First-principles data

orthorhombic PdSr₂Ge₃(010) surface (space group Fmmm); r2SCAN meta-GGA; surface energy γ 1.03 J/m²
tetragonal Mg₃BN₃(110) surface (space group P4/mmm); r2SCAN meta-GGA; surface energy γ 0.82 J/m²
rhombohedral Cu₄BaGe₂(101̄4) surface (space group R3̄m); r2SCAN meta-GGA; surface energy γ 0.95 J/m²
tetragonal GaBe₂Ru₂(310) surface (space group P4/mbm); r2SCAN meta-GGA; surface energy γ 2.44 J/m²
tetragonal IrNiHf₄(100) surface (space group I422); r2SCAN meta-GGA; surface energy γ 2.05 J/m²
La3SnN (space group Pm-3m), (110) surface; r2SCAN meta-GGA; surface energy γ 0.92 J/m²
orthorhombic GaNaCl₄(101) surface (space group P2₁2₁2₁); r²SCAN+rVV10; surface energy γ 0.22 J/m²
orthorhombic ZnCa₂As₂(021) surface (space group Cmc2₁); r2SCAN meta-GGA (remark: may be polar); surface energy γ 0.84 J/m²
monoclinic YLiI₄(100) surface (space group P2/m); r²SCAN+D4; surface energy γ 0.18 J/m²
orthorhombic S₈O(211) surface (space group Pca2₁); r²SCAN+rVV10; surface energy γ 0.17 J/m²
rhombohedral WLa₁₅Ba₈O₃₂(022̄1) surface (space group R3̄m); r2SCAN meta-GGA; surface energy γ 0.69 J/m²
BeAl2O4 (space group Pnma), (201) surface; r²SCAN+rVV10; surface energy γ 2.27 J/m²
C6ON4 (space group P21/c), (001) surface; r²SCAN+rVV10; surface energy γ 0.12 J/m²
monoclinic Sb₂OSe₂(100) surface (space group C2/m); r²SCAN+D4; surface energy γ 0.19 J/m²
tetragonal GaCd₂LiTe₄(103) surface (space group I4̄); r²SCAN+rVV10; surface energy γ 0.48 J/m²
tetragonal ordered Hf₀.₅Ti₀.₅Ru(212) surface (space group P4/mmm); r2SCAN meta-GGA; surface energy γ 2.77 J/m²
triclinic Sn₇Be₈SiAs₁₂P₄(012) surface (space group P1); r2SCAN meta-GGA; surface energy γ 0.87 J/m²
monoclinic VCr₂O₈(001) surface (space group C2/m); r²SCAN+rVV10; surface energy γ 0.19 J/m²
tetragonal InLa₂O₂(107) surface (space group I4/mmm); r2SCAN meta-GGA; surface energy γ 0.76 J/m²
orthorhombic NiPrSi₂(100) surface (space group Cmcm), spin-paired calculation; r2SCAN meta-GGA; surface energy γ 1.55 J/m²
monoclinic Ga₂BaAs₂(121) surface (space group P2₁/c); r2SCAN meta-GGA; surface energy γ 0.44 J/m²
tetragonal AgPd₆Nb(001) surface (space group P4/mmm); r2SCAN meta-GGA; surface energy γ 1.42 J/m²
monoclinic Ti₂ScO₅(101̄) surface (space group C2/c); r2SCAN meta-GGA; surface energy γ 1.17 J/m²
tetragonal Pt₄RbSi₄(100) surface (space group I4/m); r2SCAN meta-GGA (remark: perhaps lowered by a distortion); surface energy γ 0.94 J/m²
Sc3GaO6 (space group Ia-3), (111) surface; r2SCAN meta-GGA; surface energy γ 1.04 J/m²
triclinic AuFe₈Se₁₅(012) surface (space group P1); r2SCAN meta-GGA; surface energy γ 0.38 J/m²
tetragonal Sn₇Mn₅(112) surface (space group I4mm); r2SCAN meta-GGA; surface energy γ 0.72 J/m²
cubic Nb₂Cd₂O₇(110) surface (space group Fd3̄m); r2SCAN meta-GGA; surface energy γ 1.42 J/m²
Rb8Na15AgSb8Se32 (space group I-4), (301) surface; r2SCAN meta-GGA (remark: perhaps lowered by a distortion); surface energy γ 0.27 J/m²
cubic TiBaO₃(110) surface; r2SCAN meta-GGA; surface energy γ 1.17 J/m²
orthorhombic Sn₂Ti₃O₁₀(010) surface (space group Cmm2); r2SCAN meta-GGA; surface energy γ 0.80 J/m²
tetragonal Ga₃CdSr(110) surface (space group I4̄m2); r2SCAN meta-GGA; surface energy γ 0.86 J/m²